DFT results

Q: What does HISS give for interstitial Na near the interface of SiO2 on Si3N4 (4.4 Å into the amorphous Si3N4 from interface 2, bonded to 4 N at charge +1, bonded to 4 N at charge -1) (remark: one site in one model; shallow levels aren't counted)?
A: The stable charge state at the VBM of amorphous Si$_{3}$N$_{4}$ is 1 e and the q at E$_{F}$ = E$_{CBM}$ of amorphous Si$_{3}$N$_{4}$ is -1 e.